Compound & System & Method & Remark & QTAIM charge of that N atom [e] \\
\hline
substitutional nitrogen impurity (N_O) in amorphous InGaZnO4 prepared by melt quenching at 3 K/ps & charge 0, with N bonded to Ga at 1.89 Å, Zn at 1.96 Å, In at 2.17 Å, In at 2.26 Å & DFT (r2SCAN) & a learned potential made the glass & -1.35 \\